First-principles data

Calculations on P-4m2 InGaP2(112) [zincblende (110)] on I4mm BaSrTi2O6(100) [perovskite (110)] with r2SCAN+rVV10 yield a work per unit area to separate the interface into two free surfaces of 1.12 J/m2, a shortest interfacial contact distance of 1.96 Å and a dipole potential step across the interface of 1.54 eV.